DFT results

crystal, space group, measured, theory, static dielectric constant κ
monoclinic CoLiPO₄, "Cc, no. 9", -, "r2SCAN+U, with HSE06's ε∞", 5
CdZn2Te3, Cc, -, HSEsol, 10
TaNbO2N2, C2/m, -, r2SCAN meta-GGA, 39
BaIn2Te4, Cccm, -, r2SCAN meta-GGA, 11
orthorhombic tin vanadium oxide (SnVO₄), "Cmmm, no. 65", -, "r2SCAN+U, with HSE06's ε∞", 41
rhombohedral manganese tungsten oxide (Mn₃WO₆), "R3̄, no. 148", -, "r2SCAN, with HSE06's ε∞", 36
monoclinic ZnNa₂SiO₄, "Pc, no. 7", -, r2SCAN+rVV10, 6
orthorhombic Li₂NiMnP₂O₈, "Pmc2₁, no. 26", -, "r2SCAN+U, with HSE06's ε∞", 8
tetragonal magnesium cadmium telluride (Mg₄CdTe₅), "I4̄, no. 82", -, HSEsol, 8
ferroelectric LiNbO3, R3c, "static permittivity 28 (single crystal, 298 K, component along modulating field)", HSE06 hybrid DFT, 35
orthorhombic terbium gallium oxide (Tb₃GaO₆), "Cmc2₁, no. 36", -, r2SCANh, 13
β-Er₂Si₂O₇, -, -, HSE06 hybrid DFT, 8